Calculated properties

HSE06 run on ZnPtF6 in R-3 finished: calculated band gap = 4.36 eV
the study of adsorption in HSE06+D4 (starting from r²SCAN's structures) run on HfMoN (001) surface in P4/nmm finished: adsorption energy of CO by HSE06+D4 = -0.83 eV
DD-r²SCANH with spin-orbit coupling run on ordered Bi2Se1.5S1.5 in Pmc21 finished: excess of the least direct gap over the band gap by DD-r2SCANH = 0.00 eV
HSE06 run on RbGe3NbO9 in P-6c2 finished: calculated least direct gap = 5.26 eV, calculated band gap with spin-orbit coupling = 5.17 eV, density = 4.03 g/cm³, energy above competing phases = -17 meV/atom